1. tetragonal rutile VO2, +0.5% biaxial strain parallel to (001): PBE (remark: doubtful) calculated band gap 0.00 eV [lab value: unstrained VO2 (monoclinic): band gap = 0.7 eV (semiconducting phase below 67 C)]
2. ZnSiS3 (Cc), +3% uniaxial strain along [001], other dimensions held: PBEsol calculated band gap 2.45 eV
3. InSbSTe2 (R3m): LDA (remark: doubtful: the gap is so narrow that the bands may be crossed or inverted) calculated band gap 0.06 eV
4. GeSi7C8 (R3m), -3% [0001] uniaxial strain: GFN1-xTB (tight binding) calculated band gap 2.07 eV
5. ZrMo3N4 (P-3m1), under 3 GPa pressure: PBEsol calculated band gap 0.00 eV
6. PdNiSi2 (Pmn21): optB88-vdW calculated band gap 0.00 eV
7. tetragonal BiOCl, -1% [001] uniaxial strain: LDA calculated band gap 2.50 eV [lab value: unstrained BiOCl (P4/nmm): band gap = 3.3 eV]
8. TiWN (P31m), +1.2% biaxial strain parallel to (0001): PBE calculated band gap 0.00 eV
9. Pb2SiN2Cl2 (C2/m), under 6 GPa pressure: rVV10 calculated band gap 2.10 eV
10. Zn3S2Se (Cc), -1.6% [100] uniaxial strain: HSE06@PBE calculated band gap 3.19 eV
11. Cs2Cu2TiSe4 (P42/mcm), under 1.5 GPa pressure: PBE calculated band gap 1.33 eV
12. Cd5S3SeTe (Imm2), at 8 GPa: HSE06+D3(BJ) calculated band gap 1.67 eV